LaOsGe3 (No. 107)
functional: r²SCAN
shear modulus: 55 GPa
Young's modulus: 141 GPa

Nb (Im-3m)
functional: GGA-PBEsol
shear modulus: 28 GPa
Young's modulus: 80 GPa
lab value: shear modulus 37.5 GPa (bcc, polycrystal, 298 K), Young's modulus 100 GPa (bcc, 293 K)

Ti2ReB2 (P4/mbm)
functional: r²SCAN
shear modulus: 203 GPa
Young's modulus: 484 GPa

Zr36InGe17N18 (P-6m2)
functional: r²SCAN
shear modulus: 83 GPa
Young's modulus: 212 GPa

C1b MnPtSn
functional: r²SCAN
shear modulus: 31 GPa
Young's modulus: 86 GPa

alpha-nitrate of potash
functional: r²SCAN+rVV10
shear modulus: 10 GPa
Young's modulus: 27 GPa
lab value: shear modulus 7.17 GPa, Young's modulus 18.9 GPa

Ta11Al4 (P2/m)
functional: r²SCAN
shear modulus: 94 GPa
Young's modulus: 241 GPa

Y7Cu16RhO32 (No. 5)
functional: r²SCAN+U
shear modulus: 67 GPa
Young's modulus: 179 GPa